the (0001) La2MgVO6 surface [R-3] (top layer LaO3, then V, from the bulk band edges) was studied in DFT-HSE06, where its CBM depth below vacuum equals 1.91 eV.